Simulation summary

formula & space group & system & functional & remark & result \\
\hline
slab model of the antipolar orthorhombic Pbca HfO$_{2}$ (100) surface (free-standing, 12 cation layers) & - & Miller indices referred to a 10.0 × 5.2 × 5.0 Å cell, clean surface & r2SCAN+rVV10 & not checked against measurements & surface stress along the cell's 5.04 Å edge (positive if tensile) -2.36 N/m; surface stress perpendicular to the cell's 5.04 Å edge (positive if tensile) 0.69 N/m; magnitude of the shear surface stress along the cell's 5.04 Å edge 0.01 N/m \\
Si$_{3}$N$_{4}$/GaN stack with interfaces on the polar GaN faces & - & N atom (bonded to 1 H at 1.02 Å and 2 Si at 1.74 to 1.75 Å; 2.1 Å from the defect's centre; 2.0 Å into the amorphous Si3N4 from the interface at the Ga face (0001) of GaN) at an N vacancy (charge +1; 3.7 Å into the amorphous Si3N4 from the interface at the Ga face (0001) of GaN) in a stack & HSE06 hybrid DFT & one small model of the interface; includes a wider rearrangement of the stack & intrinsic-atomic-orbital (IAO) charge of N (ground state) -0.99 e \\
amorphous mixed oxide of indium, gallium and zinc in the atomic proportions 1:4:1 & - & O atom (bonded to 1 In and 2 Ga; 3.78 Å from the defect) at an O vacancy (charge 0; the missing O was bonded to 1 In and 2 Ga; nearest metals Ga at 1.6 Å, Ga at 1.7 Å, In at 2.0 Å, Ga at 3.0 Å and Ga at 3.3 Å) & r2SCAN meta-GGA & not checked against measurements; a learned potential made the glass; with the core hole its sign may differ & initial-state O 1s binding-energy shift (relative to its element's mean in the defect-free film) -0.58 eV; initial-state O 1s binding-energy shift (relative to the same atom without the defect) 0.02 eV \\
amorphous InGaZnO4 of low density (5.53 g/cm³) & - & 13 O atoms (those within 4 Å of the defect) at an O vacancy holding one H (charge -1; as H on metal; the missing O was bonded to 3 In and 1 Ga; nearest metals Ga at 1.9 Å, In at 2.6 Å, In at 2.7 Å, In at 3.1 Å and Ga at 3.2 Å) & r2SCAN meta-GGA & not checked against measurements; a learned potential made the glass; metals trap two of the electrons, and in HSE06 such forms are almost never as stable as charge +1; includes a lasting rearrangement of the glass; without the cell's charged background, about 0.2 eV higher per unit of positive charge & mean initial-state O 1s binding-energy shift (relative to the same atoms without the defect) 0.01 eV \\
gaseous HfCp(NMe2)3 & - & name: (cyclopentadienyl)tris(dimethylamido)hafnium & ωB97X-D3(BJ) & - & shortest Hf-C distance (center to ligand) 2.514 Å; longest Hf-C distance (center to ligand) 2.556 Å; shortest Hf-N distance (center to ligand) 2.050 Å; longest Hf-N distance (center to ligand) 2.061 Å; smallest Cp-Hf-N angle 111 degrees; largest Cp-Hf-N angle 117 degrees \\
a free-standing (011) film of 8 cation layers cut from polar orthorhombic (Pca21) Hf0.5Zr0.5O2 & - & polar axis c, Hf and Zr in alternate planes, with 1 HF taken up on each face per 37 Å² cell & r2SCAN+rVV10 & not checked against measurements; it may have no barrier to the lower form; only metastable & polar displacement in the film's middle as a share of the bulk's (along the bulk's direction) 63 %; polar displacement of the cations relative to the anions in the film's middle (in-plane magnitude) 0.193 Å; polar displacement of the cations relative to the anions in the film's middle (toward the positive face) 0.067 Å \\
polar o-phase HfO$_{2}$ with Zr replacing 25% of the cations plane by plane, in adjacent cation planes normal to its a axis & - & mechanically free Hf$_{24}$Zr$_{8}$O$_{64}$ cell, single-domain switching, spacer layers turning polar and polar layers nonpolar & r2SCAN+rVV10 & another path to the same state is lower & volume per cation site (at the transition state) 35.47 Å³; computed band gap (at the transition state) 5.20 eV \\
cubic PdAl & P2$_1$3 & Cl atom occupying an Al lattice site & r2SCAN meta-GGA & not checked against measurements & formation energy relative to that of Cl's most stable site (extreme Pd-rich limit, where a native defect costs no energy) 0.00 eV; formation energy relative to that of Cl's most stable site (extreme Al-rich limit, where a native defect costs no energy) 1.31 eV; formation energy relative to that of Cl's most stable site (chemical potentials midway between their two extremes) 0.00 eV \\
reaction Cu(cod)* → Cu(cyclo[CH2CH2CHCHCH2CHCHCH])* + H* on Al-terminated θ-CuAl2(001) & - & cod: 1,5-cyclooctadiene & r2SCAN+rVV10//rev-vdW-DF2 & this method puts whole depositions too far uphill & reaction energy (each species adsorbed separately) 0.26 eV \\
gas-phase reaction Cu(nacnac)(NCMe) → Cu(nacnac) + MeCN & - & NCMe: acetonitrile, nacnac: N,N'-dimethyl-2,4-pentanediiminato & a collision-limit estimate on ωB97M-V//PBE0-D3(BJ) & not checked against measurements & log10 of an upper bound on the high-pressure rate constant in s⁻¹ (200 °C) 8.8; log10 of an upper bound on the high-pressure rate constant in s⁻¹ (300 °C) 10.2; log10 of an upper bound on the high-pressure rate constant in s⁻¹ (400 °C) 11.2 \\
gas-phase formation of Hf(CH$_{3}$O)Cl$_{3}$ and HCl from HfCl$_{4}$ and CH$_{3}$OH by protonolysis & - & - & ωB97M-V//ωB97X-D3(BJ) & this method missed its lab check on activation energies & activation enthalpy at 298 K (from separated reactants, singlet path) -3.7 kJ/mol \\
Al$_{3}$Nb & I4/mmm & $\mathrm{O_{i}}$ migration, along [001], the slowest diffusion direction & RPBE + harmonic transition-state theory on rescaled r2SCAN geometries and vibrations & not checked against measurements & log10 of the diffusivity in m²/s (100 °C) -22.1; log10 of the diffusivity in m²/s (400 °C) -14.9; log10 of the diffusivity in m²/s (800 °C) -11.6; activation energy of diffusion (Arrhenius slope at 400 °C) 1.20 eV; log10 of the diffusion prefactor D0 in m²/s (400 °C) -6.0 \\